Computed values

Task: estimate the DFT (r2SCAN) result for an O atom (bonded to 1 In, 1 Ga and 1 Zn; 2.48 Å from the defect) at an O vacancy holding one H (charge -1; as H on metal; the missing O was bonded to 3 Ga; nearest metals Ga at 1.5 Å, Ga at 1.6 Å, Ga at 2.1 Å, Ga at 2.7 Å and Ga at 3.4 Å) in amorphous InGaZnO_x (In/Ga/Zn molar ratio 1/4/1) (remark: not checked against measurements; a learned potential made the glass; metals trap two of the electrons, and in HSE06 such forms are almost never as stable as charge +1; without the cell's charged background, about 0.2 eV higher per unit of positive charge; with the core hole its sign may differ).
Answer: initial-state chemical shift of the O 1s binding energy from its mean in the defect-free film -0.25 eV and initial-state contribution to the O 1s binding energy shift, referenced to the same atom with no defect present -0.04 eV

Q: What does hybrid DFT (HSE06) give for a near-interfacial V_Si center in a HfO₂-on-Si(001) stack (0.3 Å into the Si from interface 1, the upper (001) face of Si against HfO2, at a site bonded to 2 O + 2 Si, Fermi level at the VBM of Si, against Si) (remark: one site in one model; not converged with the cell's size; not checked against measurements)?
A: The defect formation energy in charge state -3 is 6.57 eV.

Q: What does hybrid DFT (HSE06) give for Ge_Si in α-quartz SiO₂ [P3₂21] (charge -1, spin 1/2, about C1 symmetry, nucleus: O with 2 Si at 1.60 to 1.63 Å, 3.29 Å from the atom with the most spin) (remark: a lower, rearranged state exists)?
A: The smallest-magnitude principal value of the ¹⁷O hyperfine tensor is -13.1 MHz, the oxygen-17 hyperfine interaction tensor eigenvalue with the middle absolute value is -13.2 MHz, the oxygen-17 hyperfine interaction tensor eigenvalue farthest from zero is -16.5 MHz and the core-polarization contribution to the ¹⁷O isotropic hyperfine coupling constant is 0.41 MHz.

Q: What does r2SCAN+rVV10 give for a freestanding (011)-oriented ZrO₂ thin film 12 cation layers thick, cut from the ferroelectric orthorhombic Pca2_1 phase (polar axis along c, 1×2 supercell, 1 O²⁻ transferred from the negative to the positive surface per 76 Å²) (remark: not checked against measurements)?
A: The effective coordination number (ECN) in cation layer 1, counting from the positively polarised face is 5.1, the effective coordination number (ECN) in cation layer 2, counting from the positively polarised face is 6.7, the effective coordination number (ECN) in cation layer 3, counting from the positively polarised face is 6.9, the effective coordination number (ECN) in cation layer 4, counting from the positively polarised face is 6.8, the effective coordination number (ECN) in cation layer 5, counting from the positively polarised face is 6.8 and the effective coordination number (ECN) in cation layer 6, counting from the positively polarised face is 6.8.

Q: What does DFT (r2SCAN) give for an O atom (bonded to 1 Ga and 2 Zn at 1.79 to 1.97 Å) in amorphous gallium-zinc oxide (1:2 Ga:Zn) (defect-free, melt-quenched sample 2) (remark: such values missed their lab check; a learned potential made the glass)?
A: The C_Q (e²qQ/h) of ¹⁷O is 4.08 MHz and the EFG tensor asymmetry is 0.45.

Task: estimate the TASK result for V_O + N near the interface of a-SiO₂ on a-InGaZnO₄ (model 2) (0.5 angstroms inside the InGaZnO₄ (amorphous) from interface 2) (remark: one site in one model; the glass itself may hold the carrier; includes a wider rearrangement of the stack; the same calculation in HSE06 missed its lab check).
Answer: E_t − E_v (+2/-1), a-InGaZnO₄ 0.50 eV

Task: estimate the rev-vdW-DF2 result for the reaction Ru(tmm)* + O* → Ru* + CH2C(CH2)CH2O* on Ru(0001) (tmm: trimethylenemethane) (remark: this method missed its lab check; the saddle is only one stage's, and another may be higher; a much lower path may exist; DFT didn't follow the whole path).
Answer: activation energy E_a (reference: reactants adsorbed separately) 2.09 eV

Q: What does transition-state theory on r2SCAN+rVV10 give for the reaction ethanedithiol → C2H5S2* + H* (by S-H scission; ethanedithiol = 1,2-ethanedithiol) on a-Al₂O₃ slab with 7.2 surface OH per nm² (1.11 nm² periodic slab, gas held at 10 Pa) (remark: this method missed its lab check on sticking probabilities; one patch of a glass that a learned potential made; the slab has a lower form; with estimated vibrations)?
A: The log10 of the pre-exponential factor for the reaction from the adsorbed state in s⁻¹ at 250 °C is 11.4 and the log k (base 10, k in s⁻¹) for the surface reaction from the adsorbed state at 250 °C is 5.2.

Q: What does scalar-relativistic ωB97M-V give for an isolated Zn⁰–Pb⁰ atom pair (lowest-energy electronic solution found, vs. two non-interacting atoms) (remark: not checked against measurements)?
A: The two-body interaction energy at 0.8 Å separation is 530.9 eV, the two-body interaction energy at 0.9 Å separation is 330.6 eV and the two-body interaction energy at 1 Å separation is 209.5 eV.

Task: estimate the transition-state theory on r2SCAN+rVV10 with PBEsol's prefactor result for a single Ni adatom on a pseudomorphic Ni bilayer on the Cu(100) surface (remark: not checked against measurements; the added element's arrangement is assumed).
Answer: single-path hopping rate in the most favorable direction at 25 °C 0.062 s⁻¹, single-path hopping rate in the most favorable direction at 100 °C 36 s⁻¹, single-path hopping rate in the most favorable direction at 250 °C 51000 s⁻¹ and single-path hopping rate in the most favorable direction at 400 °C 2.9e+06 s⁻¹

Q: What does r2SCAN ΔSCF on r2SCAN+rVV10 geometries give for a Sn atom (in C6H18N3Sn; bonded to 3 N, and to Ti of the surface) of reacted Sn(NMe2)4 (split into C6H18N3Sn (on Ti) and C2H6N (on Ti)) on pristine TiN (100) facet (0.86 nm⁻² coverage) (remark: its lab check passed, but had no case like this; its calibration, in a metal, may not carry over; other products may be lower)?
A: The Sn 3d5/2 binding energy (referenced to the Fermi level, calibrated to one measured line) is 486.29 eV.

Q: What does LAK on r2SCAN geometries give for an O atom (bonded to 4 Zn at 1.91 to 1.97 Å) in amorphous gallium-zinc oxide (1:5 Ga:Zn) (defect-free, melt-quenched sample 1) (remark: such values missed their lab check; a learned potential made the glass)?
A: The C_Q (e²qQ/h) of ¹⁷O is 0.77 MHz.